Simulation summary

compound	symmetry	case	functional	result
Sc4GeSe2P	P2/m	-	DFT (PBEsol)	density of electronic states g(E) within roughly 0.2 eV on either side of the Fermi level 0.272 states/eV per atom; polycrystalline shear modulus in the Voigt-Reuss-Hill approximation 57.82 GPa; Hill Young's modulus EH 142.7 GPa; isotropic Poisson ratio (VRH) 0.234; aggregate compressional wave velocity VP 5.948 km/s; vt (polycrystal) 3.506 km/s
W5Cr	P4/mmm	using the V5Cr cell parameters	r2SCAN meta-GGA	min. optical phonon freq. at Γ (imag. as negative) 110.7 1/cm
Ti3GaC	Cmcm	-2.4% uniaxial strain along [001]	r2SCAN meta-GGA	density of electronic states g(E) within roughly 0.2 eV on either side of the Fermi level 0.618 states/eV per atom; E_strain 7.991 meV/atom; uniaxial tensile stress (negative in compression) -7.673 GPa
ordered Sn0.25Ge0.75O	P1	(001) biaxial strain, ε∥ = +2.25%, ε⊥ = 0	rVV10	min. optical phonon freq. at Γ (imag. as negative) 83.75 1/cm